Q: What does ωB97X-D3(BJ) give for the product complex (PC) for the ligand exchange RuF5(g) + SiH(CH3)3(g) → RuHF4(g) + SiF(CH3)3(g) (S = 3/2)?
A: The d(Ru–F) for the bond broken by the reaction is 3.17 Å, the MBO of the Ru–F bond that breaks in the reaction is 0.02, the d(Si–H) for the bond broken by the reaction is 2.84 Å, the MBO of the Si–H bond that breaks in the reaction is 0.00, the Ru–H separation for the bond created by the reaction is 1.58 Å and the Mayer bond order of the Ru–H bond formed in the reaction is 0.79.

Q: What does ωB97X-D3(BJ) give for the product complex of the gas-phase protolysis RuH(O)F3 + H2 → RuH2(O)F2 + HF (singlet)?
A: The d(Ru–F) for the bond broken by the reaction is 3.47 Å, the MBO of the Ru–F bond that breaks in the reaction is 0.03, the length of the H-H bond cleaved in the reaction is 2.32 Å, the Mayer BO for the H-H bond that undergoes cleavage is 0.00, the Ru–H separation for the bond created by the reaction is 1.57 Å and the Mayer bond order of the Ru–H bond formed in the reaction is 0.86.